Calculated properties

C12H22Er2O23 (P1, triclinic)
functional: HSE06
remark: 4f levels left out
computed E_gap: 6.41 eV

K2Cd(TeO3)2 (R-3m)
functional: r2SCAN
computed E_gap: 3.98 eV

La5Ti2O12 (C2/m, monoclinic)
functional: HSE06
computed E_gap: 0.00 eV

Ba6As2ON (P21/c, monoclinic)
functional: HSE06
computed E_gap: 0.00 eV

BiSnTaO6 (P-31c)
functional: HSE06
computed E_gap: 3.27 eV

K3Pr2AcS6 (C2/m)
functional: HSE06
remark: 4f levels left out
computed E_gap: 3.34 eV

LiGdCu2P2 (P-3m1)
functional: HSE06
computed E_gap: 0.00 eV

RbNaInBr3 (P21/m, monoclinic)
functional: HSE06
computed E_gap: 3.70 eV

Co2MnNb4Se12 (C2/m, monoclinic)
functional: HSE06
computed E_gap: 0.00 eV

Ca2ZnMnO5 (Cmc21, orthorhombic)
functional: r2SCAN+U
computed E_gap: 1.07 eV

MnTi4Se8 (R-3m, rhombohedral)
functional: HSE06
computed E_gap: 0.19 eV

Mn(BH4)2 (I41/acd, tetragonal)
functional: r2SCAN
computed E_gap: 3.50 eV